Simulation summary

According to DFT (r2SCAN), Ba1 O18 Sr5 Zr6 (space group #187) (remark: doubtful: the cell and its end members may not have kept one structure) has a ΔE_mix vs. P63/mmc BaZrO3 and P63/mmc SrZrO3 of 0.279 meV/atom.